Computed values

compound  symmetry  functional  remark  net moment [μB per atom]
CdO  F$\bar{4}$3m, cubic  r²SCAN+rVV10  -  0.00
Nb$_{2}$Ti$_{3}$N$_{6}$  P$\bar{3}$m1, trigonal  r2SCAN  -  0.00
MoBi$_{23}$Se$_{30}$S$_{6}$  Cm, monoclinic  r²SCAN+rVV10  the magnetic order is undecided  0.05
BeMn$_{15}$MgCa$_{7}$P$_{16}$  P1, triclinic  r2SCAN  -  0.12
V$_{2}$CuK$_{2}$O$_{8}$  P2$_{1}$, monoclinic  r²SCANh  the magnetic order is undecided  0.08
Ir$_{10}$Co$_{8}$Mn$_{2}$B  R$\bar{3}$m, rhombohedral  r2SCAN  -  0.00
chalcopyrite BeCN$_{2}$  I$\bar{4}$2d, tetragonal  r2SCAN  -  0.00
SrTiO3  Ima2  r2SCAN  -  0.00
KNi16Be12HgSe4  P4/mmm  r2SCAN  the magnetic order is undecided  0.11
InRbO$_{2}$  I$\bar{4}$2d, tetragonal  r2SCAN  -  0.00
Al2SbAsO8  P2  r²SCAN+rVV10  -  0.00
Ni$_{3}$Bi$_{7}$LiSeO$_{24}$  P2, monoclinic  r²SCAN+U  the magnetic order is undecided  0.00
AlZr$_{2}$Si$_{2}$  P4/mbm, tetragonal  r2SCAN  -  0.00
Ga$_{10}$Si$_{2}$O$_{19}$  Cmc2$_{1}$, orthorhombic  r2SCAN  -  0.00
β-MgMoO4  C2/m  HSE06  -  0.00
ZrCl$_{3}$  C2/m, monoclinic  r²SCAN+rVV10  -  0.00
ScCa$_{2}$SbN$_{4}$  P4$_{1}$22, tetragonal  r²SCAN+rVV10  -  0.00
WPtAg  P4/nmm  PBEsol  -  0.00
InGa7O12  P-1  HSE06  -  0.00
Tc$_{4}$LaGe$_{2}$  Cmmm, orthorhombic  r2SCAN  -  0.00
In$_{4}$Pt$_{2}$Th$_{5}$  Pbam, orthorhombic  r2SCAN  the magnetic order is undecided  0.04
ReNb$_{3}$AgY$_{11}$O$_{28}$  P1, triclinic  HSE06  -  0.00
InNbWO6  Ima2  r²SCAN+U  -  0.00
BeSiN$_{2}$  Pmc2$_{1}$, orthorhombic  HSE06  -  0.00
PaRbSb$_{2}$  R$\bar{3}$m, rhombohedral  r²SCAN+rVV10  -  0.00
Al$_{2}$PtOs$_{3}$ZrHfBa  Pmmn, orthorhombic  r2SCAN  -  0.00
RuMoV$_{2}$  Fm$\bar{3}$m, cubic  r²SCAN+rVV10  -  0.00
Lu2RuAl  Amm2  r2SCAN  -  0.00
BiGeTe$_{3}$  Cmc2$_{1}$, orthorhombic  r²SCAN+rVV10  -  0.00
CrB-type SrGe  Cmcm  r2SCAN  -  0.00
Cd$_{5}$S$_{5}$HCl  Pm, monoclinic  HSE06+D3  -  0.00
double perovskite WCaSr$_{2}$O$_{6}$  P2$_{1}$/c, monoclinic  HSE06  -  0.00